DFT results

- Li2NbBiO6 [R3, No. 146]: DFT (PBE) energy of formation -1.80 eV/atom
- Cd2ZnSSe2 [Cm, No. 8]: SevenNet-0 (machine-learned potential) volume 26.5 Å³/atom